Calculated properties

r2SCAN meta-GGA predicts that Mn3Fe [Pmm2] has a largest spin moment within a sphere of 3.70 μB.

r2SCAN meta-GGA predicts that Ca2Pd5Zn2Sb [P4/mbm] has an interband ε2 (0.5 eV) of 40, an interband ε2 (0.75 eV) of 38, an interband ε2 (1 eV) of 34, an interband ε2 (1.25 eV) of 38, an interband ε2 (1.5 eV) of 32 and an interband ε2 (2 eV) of 17.

r2SCAN+rVV10 gives LaRhSb2 [No. 129] a nearest neighbours (Rh–Sb) of 2.63 Å, a nearest neighbours (Sb–Sb) of 3.11 Å and a nearest neighbours (La–Sb) of 3.32 Å.

r2SCAN meta-GGA gives Zr3CoSi3 [No. 12] a formation energy of -0.92 eV per atom.

r2SCAN+rVV10 gives RbLiPuS3 [No. 63] a mean electron effective mass of 6.00 electron masses.

r2SCAN meta-GGA gives Ca2Ag2Au3 [No. 12] a calculated band gap with spin-orbit coupling of 0.00 eV.

r2SCAN meta-GGA gives MnPdAu2 [I-4m2] a mean Bader basin volume (Mn) of 11.0 Å³, a mean Bader basin volume (Pd) of 16.3 Å³ and a mean Bader basin volume (Au) of 18.7 Å³.

r2SCAN meta-GGA predicts that NiPt6Ga [No. 123] has a sizes of spin moments (with spin-orbit coupling, Ni) of 1.17 μB.

r2SCAN+rVV10 gives YSbTe [No. 62] a band centre from the valence band top (filled shells, Te 5s) of -11.41 eV, an electrons per atom (filled shells, Te 5p) of 4.5 and a band centre from the valence band top (filled shells, Te 5p) of -2.94 eV.

r2SCAN meta-GGA gives Rb2In2(Te4O10)(TeO3)2 [No. 2] a mean Bader basin volume (Rb) of 27.7 Å³, a mean Bader basin volume (In) of 11.6 Å³, a mean Bader basin volume (Te) of 18.7 Å³ and a mean Bader basin volume (O) of 16.4 Å³.

r2SCAN meta-GGA gives Zr3Ni8Al [R3m] (remark: metallic, and in good metals electrons carry most of the heat) a bulk over shear modulus of 2.35, a longitudinal sound speed of 5.96 km/s, a transverse sound speed of 3.10 km/s, a mean sound speed of 3.47 km/s, a Debye temperature of 437 K and a minimum lattice thermal conductivity of 1.2 W/(m K).

r2SCAN+rVV10 gives CaAg6Cl8 [No. 147] a distance to the next valence band of 0.00 eV.

r2SCAN with spin–orbit coupling gives Ba2SbI [No. 166] a valence spin splitting of 0.00 meV, a valence spin splitting coefficient α of 0.00 eV Å, a conduction spin splitting of 0.00 meV and a conduction spin splitting coefficient α of 0.00 eV Å.

r2SCAN+U gives Cs3PuF7 [Cm] a formation energy of -3.43 eV per atom.

r2SCAN meta-GGA gives Li2NiP2 [No. 127] a plasma frequency of 3.74 eV, a rms Fermi velocity of 4.96 ×10⁵ m/s, a resistivity times mean free path of 18.1 ×10⁻¹⁶ Ω m², a lowest plasma frequency of 3.08 eV, a highest plasma frequency of 4.04 eV and a resistivity times mean free path along best axis of 15.7 ×10⁻¹⁶ Ω m².

r2SCAN with spin–orbit coupling predicts that Cs4PbCl6 [No. 167] has a valence spin splitting of 0.00 meV, a valence spin splitting coefficient α of 0.00 eV Å, a conduction spin splitting of 0.00 meV and a conduction spin splitting coefficient α of 0.00 eV Å.

HSE06 hybrid DFT predicts that GeSb6Te10 [No. 166] has a calculated least direct gap of 0.50 eV, a calculated band gap with spin-orbit coupling of 0.06 eV and a calculated least direct gap with spin-orbit coupling of 0.06 eV.

r2SCAN+rVV10 gives AgPSe3 [P21/c] a states at the Fermi level of 0.19 per eV per atom.

r2SCAN+rVV10 predicts that C16H20S2Si2 [No. 14] has a hole mass (along c) of 8.5 m_e and a hole mass (along b) of 15 m_e.

r2SCAN shifted to the HSE06 gap gives ZrSnSi2O7 [No. 5] an onset of direct absorption at 1 per μm of 4.24 eV, a calculated onset above band gap of 0.02 eV, an onset of direct absorption at 10 per μm of 4.57 eV, a direct absorption at 589 nm of 0.00 per μm and an efficiency of an ideal solar cell 0.5 μm thick by direct absorption of 0.0 %.

r2SCAN+rVV10 gives NaTlSr2I6 [No. 146] a mean Bader charge (Na) of 0.87 e, a mean Bader charge (Tl) of 0.59 e, a mean Bader charge (Sr) of 1.56 e and a mean Bader charge (I) of -0.76 e.

r2SCAN+rVV10 predicts that BaAg2Bi2 [No. 129] has a states at the Fermi level of 0.31 per eV per atom.

r2SCAN meta-GGA predicts that Ba6IrPtAu2 [R3] has a states at the Fermi level of 0.68 per eV per atom.

r2SCAN meta-GGA predicts that Ca2IrGe3 [No. 69] has a states at Fermi level with spin-orbit coupling of 0.53 per eV per atom.

r2SCAN+rVV10 gives Na8OI3Br3 [No. 166] a nearest neighbours (Na–O) of 2.31 Å, a nearest neighbours (Na–Br) of 2.92 Å and a nearest neighbours (Na–I) of 3.11 Å.

r2SCAN+rVV10 gives C4H8CdCl2N8 [No. 14] an electrons per atom (filled shells, Cd 4d) of 10, a band centre from the valence band top (filled shells, Cd 4d) of -6.59 eV, an electrons per atom (filled shells, C 2p) of 2.0, a band centre from the valence band top (filled shells, C 2p) of -5.46 eV, an electrons per atom (filled shells, N 2p) of 4.0 and a band centre from the valence band top (filled shells, N 2p) of -4.34 eV.

r2SCAN+rVV10 shifted to the HSE06 gap gives BaGdCuSe2S [No. 63] a refractive index at 589 nm (along a) of 2.77, a refractive index at 589 nm (along b) of 2.69 and a refractive index at 589 nm (along c) of 2.75.

r2SCAN meta-GGA predicts that CaCuZnSi2 [No. 119] has a colour CIELAB (L*) of 71, a colour CIELAB (a*) of 1, a colour CIELAB (b*) of -4 and a colour CIELAB (C*) of 4.

r2SCAN meta-GGA predicts that Mg4PdPtSi2 [No. 187] has a mean interband ε2 from 800 to 2500 nm of 9.1.

r2SCAN+U predicts that Li4Fe3AlO8 [No. 166] has a mean electron effective mass of 3.00 electron masses.

r2SCAN+rVV10 gives Tl2BaThBr8 [No. 47] an electrons per atom (filled shells, Tl 6s) of 2.0, a band centre from the valence band top (filled shells, Tl 6s) of -3.34 eV, an electrons per atom (filled shells, Tl 6p) of 0.8, an electrons per atom (filled shells, Ba 5p) of 6.0, a band centre from the valence band top (filled shells, Ba 5p) of -11.77 eV and an electrons per atom (filled shells, Th 6d) of 2.0.

r2SCAN meta-GGA gives Ac2CdRuO6 [No. 14] a net magnetic moment of 0.20 μB per atom.